DFT results

Q: What does DFT-r2SCAN give for Sr3CaMn2O5S2 in I-4m2?
A: The mean Bader charge (Sr) is 1.58 e, the mean Bader charge (Ca) is 1.47 e, the mean Bader charge (Mn) is 1.71 e, the mean Bader charge (O) is -1.32 e and the mean Bader charge (S) is -1.50 e.

Q: What does DFT-r2SCAN give for Ti6Nb3Au in P21/m?
A: The mean Bader charge (Ti) is 0.78 e, the mean Bader charge (Nb) is -0.93 e and the mean Bader charge (Au) is -1.91 e.

Q: What does r2SCAN+U give for Mn2(PO4)Cl in Pna21?
A: The mean Bader charge (Mn) is 1.57 e, the mean Bader charge (P) is 3.87 e, the mean Bader charge (O) is -1.56 e and the mean Bader charge (Cl) is -0.76 e.

Task: estimate the DFT-r2SCAN result for KAuAt4O12 in C2.
Answer: mean Bader charge (K) 0.88 e, mean Bader charge (Au) 1.26 e, mean Bader charge (At) 2.75 e and mean Bader charge (O) -1.10 e

Task: estimate the DFT-r2SCAN result for ScNiSn in P-62m.
Answer: mean Bader charge (Sc) 1.53 e, mean Bader charge (Ni) -1.07 e and mean Bader charge (Sn) -0.46 e

Q: What does DFT-r2SCAN give for ScHf5Fe4 in P4/mmm?
A: The mean Bader charge (Sc) is 1.00 e, the mean Bader charge (Hf) is 0.90 e and the mean Bader charge (Fe) is -1.38 e.

Q: What does DFT-r2SCAN give for Ni15IrGe4 in P4/mmm?
A: The mean Bader charge (Ni) is -0.02 e, the mean Bader charge (Ir) is -0.51 e and the mean Bader charge (Ge) is 0.19 e.

Q: What does DFT-r2SCAN give for MgPt2P in Pnma?
A: The mean Bader charge (Mg) is 1.66 e, the mean Bader charge (Pt) is -0.78 e and the mean Bader charge (P) is -0.10 e.

Q: What does DFT-r2SCAN give for Mo2Rh6Pt in C2/m?
A: The mean Bader charge (Mo) is 1.05 e, the mean Bader charge (Rh) is -0.25 e and the mean Bader charge (Pt) is -0.63 e.

Task: estimate the DFT-r2SCAN result for Ni4CdP3 in Imm2.
Answer: mean Bader charge (Ni) 0.15 e, mean Bader charge (Cd) 0.58 e and mean Bader charge (P) -0.39 e

Task: estimate the r2SCAN+rVV10 result for Cs5Ga3Se7 in C2/m.
Answer: mean Bader charge (Cs) 0.80 e, mean Bader charge (Ga) 1.06 e and mean Bader charge (Se) -1.02 e

Q: What does DFT-r2SCAN give for La4In3Sn in Pmm2?
A: The mean Bader charge (La) is 1.33 e, the mean Bader charge (In) is -1.28 e and the mean Bader charge (Sn) is -1.46 e.

Task: estimate the DFT-r2SCAN result for Ti2Rh2In3 in R-3m.
Answer: mean Bader charge (Ti) 1.35 e, mean Bader charge (Rh) -1.52 e and mean Bader charge (In) 0.11 e

Q: What does r2SCAN+U give for Zn2NiSeO6 in C2/c?
A: The mean Bader charge (Zn) is 1.37 e, the mean Bader charge (Ni) is 1.34 e, the mean Bader charge (Se) is 2.88 e and the mean Bader charge (O) is -1.16 e.

Q: What does DFT-r2SCAN give for FeSi-type PdAl?
A: The mean Bader charge (Pd) is -1.84 e and the mean Bader charge (Al) is 1.84 e.

Q: What does DFT-r2SCAN give for Y2MoO6 in I4_1/acd?
A: The mean Bader charge (Y) is 2.26 e, the mean Bader charge (Mo) is 2.78 e and the mean Bader charge (O) is -1.22 e.